wurtzite AlN (P63mc), complex of germanium at the aluminum position and scandium at the aluminum position, charge 0, spin 1/2, about C1 symmetry, nucleus: N with 3 Al at 1.88 to 1.91 Å and 1 Ge at 1.93 Å, 1.93 Å from the atom with the most spin
functional: r²SCAN on HSE06 geometries
remark: this charge is never the stable one
¹⁴N quadrupole coupling constant e²qQ/h: 1.71 MHz
atomic spin population (Voronoi partitioning): 0.089 electrons

Cl:Si0.5Ge0.5(100)-2×1 with one terminal Cl on each of the two atoms of every dimer, one impact of a neutral 50 eV Ar atom, incident at 75° from the normal, on a line that passes 1.85 Å from Cl 1.9 Å above the top and 1.08 Å from Cl 2.0 Å above the top, slab at 0 K, depths below the host's highest atom, negative above it
functional: r²SCAN molecular dynamics
remark: one trajectory, not a mean
distance between the projectile and the closest atom at time 0.8 fs: 3.72 angstrom
distance between the projectile and the closest atom at time 5 fs: 3.42 angstrom
distance between the projectile and the closest atom at time 9.2 fs: 3.23 angstrom
distance between the projectile and the closest atom at time 13.4 fs: 3.16 angstrom
distance between the projectile and the closest atom at time 17.6 fs: 3.23 angstrom
distance between the projectile and the closest atom at time 21.7 fs: 3.43 angstrom

cubic PtAl2 intermetallic (Fm-3m), vacancy-mediated niobium diffusion, on Al's site, paired with a vacancy of Al
functional: PBEsol on r²SCAN geometries
remark: not checked against measurements
impurity–vacancy binding energy (positive if attractive): 0.12 eV

Si–Ge bond cleavage in Si(GeH3)2(OH)-GeH3 (a cluster model of SiGe) by aqueous F⁻ in the presence of NH4⁺, 3 further explicit waters, etchant at 1 mol/L, its parts already together, associative path
functional: LC-ωPBE-D3(BJ)/SMD//B3LYP-D4
remark: this method missed its lab check; the change with temperature is unreliable; ωB97M-V's barriers for Ge and SiGe are far above those from measured etch rates
log10 of the reaction rate per bond in 1/s from the Eyring equation at 80 °C with the preassociated etchant complex at 1 M: 1.3

Al-doped ferroelectric ZrO2 (Pca21, 6.25% cation substitution, 1.56% of O sites vacant for charge compensation) with dopants filling adjacent (001) cation planes one after another, stress-free, Zr30Al2O63 cell
functional: DFT (LDA)
remark: not checked against measurements
unit-cell edge length a: 5.196 angstrom
unit-cell dimension along the b axis: 5.005 angstrom
lattice parameter c: 5.021 angstrom

CH2OH(ads) on CH2CHCH2-precovered Ir(211) with a CH2CHCH2 areal density of 1.8 × 10^14 cm⁻², 1.09 nm² cell
functional: optB88-vdW//rev-vdW-DF2
remark: the same calculation in rev-vdW-DF2 missed its lab check on clean surfaces; an adsorbed state may be short-lived
ΔE_ads relative to the clean surface (positive = weaker adsorption): 0.15 eV

splitting of the SiF2-Si bond by NH2O⁻ at a (100)-type edge atom of a water-solvated ten-atom silicon cage with dangling bonds saturated by hydrogen, 3 further explicit waters, etchant at 1 mol/L, associative path
functional: r²SCAN-D4/SMD//B3LYP-D4
remark: this method missed its lab check
ΔG of the product complex vs. separated reactants (25 °C): -133.3 kJ/mol

CH3CC on Ru/Si-terminated CsCl-type RuSi(110) precovered with 14.4 Si atoms per square nanometre, 0.97 nm² cell
functional: rev-vdW-DF2
shortest adsorbate-to-substrate C–Si bond distance: 1.84 angstrom
max. C-C bond length (adsorbate): 1.53 angstrom
length of the C–H bond in the adsorbed state: 1.10 angstrom